F-covered Si(111) at 3.9 F atoms/nm², starting from the clean (2×2) reconstruction with adatoms and rest atoms, removal of one surface atom as SiF2(g), 1.53 nm² supercell | r2SCAN+rVV10 (remark: not checked against measurements; an upper bound) | ΔE_removal at the most favorable site found, with any ligands drawn from the surface 3.55 eV
4H-SiC(11-20) with 7.5 HBr nm⁻² adsorbed on the initially clean surface, removal of one surface atom as SiBr4(g), 1.07 nm² supercell | r2SCAN+rVV10 (remark: not checked against measurements; an upper bound) | ΔE_removal at the most favorable site found, with any ligands drawn from the surface 8.74 eV
tetragonal SrTiO3(001) (SrO termination), clean at the outset, after O→F exchange of 7.4 O per nm² with 2 F per O removed, removal of one surface atom as SrF2(g), 1.21 nm² supercell | r2SCAN+rVV10 (remark: not checked against measurements; a rebuilt layer, which a real surface needn't reach; an upper bound) | ΔE_removal at the most favorable site found, with any ligands drawn from the surface 4.62 eV